First-principles data

Compound & System & Theory & Remark & Result \\
\hline
a free-standing (110) film of 6 cation layers cut from rutile (P42/mnm) TiO2 & 2×1 cell, bare, doped with 2 Lu for Ti and 1 O vacancy per 38 Å² cell, dopants in the outermost cation layer & PBEsol on r²SCAN+rVV10 geometries & not checked against measurements & solution energy (taking up bixbyite Lu2O3 and giving off rutile TiO2) 0.548 eV per Lu; change in vacuum-level offset upon doping (face nearer the dopants minus far face) -0.53 eV \\
freestanding (101)-oriented tetragonal ZrO$_2$ (P42/nmc) thin film with a thickness of 6 cation layers & orientation given for a 3.6 × 3.6 × 5.2 Å bulk cell, uncapped, lutetium doping in the outermost cation plane, 2 Lu in place of Zr with 1 oxygen vacancy per 45 Å² cell & LDA on r²SCAN+rVV10 geometries & not checked against measurements & Lu incorporation energy from bixbyite Lu$_2$O$_3$ with monoclinic ZrO$_2$ formed -0.350 eV per Lu; change in vacuum-level offset upon doping (face nearer the dopants minus far face) -0.32 eV \\